First-principles data

Calculations on a single Cr adatom on Ru(0001) with r2SCAN+rVV10 (remark: this method missed its lab check on barriers; functionals disagree on its spin) yield a hopping barrier along the easiest diffusion direction of 0.161 eV.
With r2SCAN+rVV10, we obtain for a Zr monomer on Pt(100) (remark: this method missed its lab check on barriers) a hopping barrier along the easiest diffusion direction of 1.453 eV and an exchange-mechanism migration barrier of the adatom at the surface of 0.609 eV.